Simulation summary

r²SCAN+rVV10 run on bare Si(001)-2×1, gain peak (mostly the antisymmetric C-H stretch of CH3 bonded to Si) in the infrared difference spectrum (after less before, reacting groups only, field normal to the surface, 20 cm-1 line width) of the step SiH3CH3(g) → SiH2CH3* + H* (at the two atoms of one dimer (bare Si and bare Ge)), 2.4 nm² cell (remark: not checked against measurements; this method's intensities are noisy on Si and Ge, and weak ones by twofold or more; the product may have lower forms) finished: IR intensity gain per cell, expressed as a single line of equal peak height = 1.5 km/mol